r2SCAN+rVV10 predicts that the reaction O-Mg(C5H5)* + H2O → O-Mg(OH)* + CpH (co-reactant's ligand exchange; following O-H* + MgCp2 → O-Mg(C5H5)* + CpH; the grafted Mg is bonded to one O and one OH of the surface) on amorphous InGaZnO$_4$ surface bearing 6.9 OH groups per nm² (1.16 nm² cell) (remark: one patch of a glass that a learned potential made) has a Bader charge of the reacting Mg atom at the transition state of 1.75 e, a Bader charge of the reacting O atom at the transition state of -1.33 e and a Bader charge of the reacting H atom at the transition state of 0.37 e.
r2SCAN ΔSCF gives a nearest-neighbor F$_{O}$–Ge$_{Zr}$ pair in monoclinic zirconia (#14) (charge -1, on the O site with 3 Zr at 2.05 to 2.16 Å, atom: F with 2 Zr at 2.08 to 2.21 Å, 1 Ge at 2.38 Å and 1 O at 2.47 Å, part of the defect) (remark: such values missed their lab check, which had only other elements) a core-level F 1s binding-energy shift (relative to F on O's site at charge +1) of -1.22 eV, an initial-state part of the F 1s shift (relative to F on O's site at charge +1) of -0.99 eV and a final-state (screening) part of the F 1s shift (relative to F on O's site at charge +1) of -0.23 eV.
HSE06 on r2SCAN+rVV10 geometries gives the monoclinic P21/c phase of HfO$_2$ with 12.5% substitutional Ta on the cation sublattice, compensated by vacancies on 3.12% of the same sublattice (stress-free, one quasi-random Hf27Ta4O64 cell) (remark: not checked against measurements) an energy relative to the polar Pca21 phase of -75.5 meV per formula unit.
PBEsol ΔSCF on r2SCAN+rVV10 geometries gives a Si atom (in a molecule with no bond to the surface; bonded to N and 3 C) of intact adsorbed trimethyl(pyrrolidino)silane on SiO$_2$(101) (α-cristobalite, single SiOH: 4.9 nm⁻²) (coverage 0.61 per nm²) (remark: not checked against measurements) a core-level Si 2p3/2 binding-energy shift (relative to Si bonded to N and 3 C in gaseous SiMe3(NC4H8)) of 0.30 eV.
one-shot HSE06 on r2SCAN+rVV10 orbitals and geometries gives a free-standing (100) film of 6 cation layers cut from monoclinic (P21/c) HfO2 (at -1.5% biaxial strain, bare) (remark: this method missed its lab check; the k-mesh can miss a band edge) an ionisation energy (from the bulk band edge, mean of both faces) of 8.63 eV.
optB88-vdW//rev-vdW-DF2 predicts that the reaction Ru(PhEt)(chd)* → Ru(cyclo[CH2CHCHCHCHCH])(PhEt)* + H* on Ru(10-15) (PhEt: ethylbenzene, chd: 1,3-cyclohexadiene) (remark: the same calculation in rev-vdW-DF2 missed its lab check; a bond is so stretched that an adsorbate may be little more than its pieces) has an activation barrier from the adsorbed reactant of 0.32 eV.
r2SCAN ΔSCF on r2SCAN+rVV10 geometries predicts that a surface Mo atom (bonded to H, O and 10 Mo, and to S of the adsorbate; 1.1 Å below the adsorbate-free surface's top heavy atom) beside reacted MeSH (split into CH3S (on Mo) and H (on Mo)) on Mo(110)-(2×1) with 0.5 ML of O in threefold hollow sites (coverage 0.89 per nm²) (remark: its lab check passed, but had no case like this; other products may be lower) has a core-level Mo 3d5/2 binding energy (from the Fermi level, calibrated to one measured line) of 228.18 eV, a core-level Mo 3d5/2 binding-energy shift (relative to the substrate's own line) of 0.28 eV, an initial-state part of the Mo 3d5/2 shift (relative to the substrate's own line) of 0.39 eV and a final-state (screening) part of the Mo 3d5/2 shift (relative to the substrate's own line) of -0.11 eV.
r2SCAN+rVV10 gives a 2-atom Ru nanocluster on the CH$_3$-capped Si(111) surface, one CH$_3$ per top Si atom (remark: this method missed its lab check; reactions weren't searched for, so a lower one may exist) an energy of a form that breaks surface bonds, relative to the lowest intact form of -5.33 eV.